## Pt2Au intermetallic (I4/mmm), (1 0 0) facet, 8.4 Å film
PBEsol results
work function: 5.28 eV

## HfPd2Si2 (I4/mmm), (100) surface, 5.8 Å film
WC results
density of states within about 0.2 eV of the Fermi level: 0.633 states/eV per atom

## Zr2Ta2Rh intermetallic (I4/mmm), (1 1 0) facet, 4.7 Å film
PBEsol results
work function: 4.16 eV

## Hf2NbAg intermetallic (P4/mmm), (1 1 0) facet, 9.5 Å film
PBEsol results
density of states within about 0.2 eV of the Fermi level: 1.116 states/eV per atom

## Hf6O (hafnium oxide) (R-3)
BLYP results
density of states within about 0.4 eV of the Fermi level: 0.610 states/eV per atom

## CuHg2AlSe4 (copper mercury aluminum selenide) (I-4)
TM results
formation energy: -0.33 eV/atom

## Sc8N5 (R-3m), neutral Sc vacancy (site 1 of 4), 52-atom cell
r2SCAN results
mean outward shift of the defect site's first shell of neighbours: 0.134 Å
largest shift of a host atom: 0.134 Å

## LiAg3Cl4 (I-42m)
MACE-MPA-0+D3(BJ) (machine-learned potential) results
bulk modulus: 32 GPa

## Y5Bi4S (I4/m)
PET-OMat-S (machine-learned potential) results
lowest optical phonon at the zone centre (negative if imaginary): -25.51 cm⁻¹

## cubic potassium bismuthide (Fm-3m), neutral bismuth vacancy (V_Bi), 32-atom cell
r2SCAN results
mean outward shift of the defect site's first shell of neighbours: -0.037 Å
largest shift of a host atom: 0.312 Å

## (10-10)-oriented Zr6SiSb2 surface (P-62m), 6.5 Å film
HSE06 results
computed band gap: 0.00 eV

## GeSi7 (R3m), neutral germanium vacancy (V_Ge) (site 1 of 2), 48-atom cell
HSE06 results
computed gap between filled and empty levels: 0.000 eV

## HfZrTi2Te8 (C2/m)
LDA results
remark: doubtful: it includes the strain energy of another functional's geometry
formation energy: -0.77 eV/atom

## Zr3AlO (zirconium aluminum oxide) (Cmcm)
PBEsol results
density of states within about 0.4 eV of the Fermi level: 0.608 states/eV per atom
shear modulus (Hill average): 74.16 GPa
Young's modulus (Hill average): 190.4 GPa
Poisson's ratio (Hill average): 0.284
longitudinal speed of sound in a polycrystal: 6.271 km/s
transverse speed of sound in a polycrystal: 3.447 km/s

## (1 0 1)-oriented Rb2TeCl2Br4 surface (I4/m), 12.2 Å film
HSEsol+SOC results
ionization energy: 6.55 eV

## W4PtCuAl10 intermetallic (Fmmm), substitutional tin on the aluminum site (Sn_Al) (next to 6 Al, 1 Cu, 1 Pt and 4 W), 1 in 20
BEEF-vdW results
density of states within about 0.4 eV of the Fermi level: 0.324 states/eV per atom

## Ti6CuTe2 (P-62m), (10-10) surface, 6.1 Å film
r2SCAN results
computed band gap: 0.00 eV

## La2IrPt3Si4 (lanthanum iridium platinum silicide) (P-4m2), neutral carbon interstitial defect (C_i), 40-atom cell, from the pure elements
r²SCAN-L results
remark: doubtful: it includes the strain energy of another functional's geometry
formation energy: 2.63 eV

## CrRh3 intermetallic (Pm-3m)
PBEsol+DMFT results
largest lasting moment of a d shell in the paramagnet: 1.993 μB
largest instantaneous moment of a d shell: 2.835 μB
mass enhancement of the quasiparticles: 2.889

## Sr2GeO4 (strontium orthogermanate) (Fddd), (0 1 0) facet, 13.0 Å film
HSE06 results
surface energy: 0.97 J/m2

## MnFe4PtNi2 intermetallic (Cm), (0 1 0) facet, 4.1 Å film
LDA results
net magnetic moment: 2.09 μB/atom

## Nb7Mo5 intermetallic (Cmmm), neutral molybdenum vacancy (V_Mo) (next to 8 Nb), 24-atom cell
r²SCAN+rVV10 results
density of states within about 0.4 eV of the Fermi level: 0.838 states/eV per atom

## Ir2Pt (I4/mmm), (100) surface, 9.6 Å film
optB86b-vdW results
work function: 5.24 eV

## Fe3Pt intermetallic (P63/mmc)
r2SCAN results
density of states within about 0.4 eV of the Fermi level: 0.792 states/eV per atom
spin polarisation near the Fermi level: -65.43 %
largest spin moment on one atom: 3.075 μB
observed: Fe3Pt (ordered fcc, Pm-3m): ordered moment = 2.7 μB (for Fe)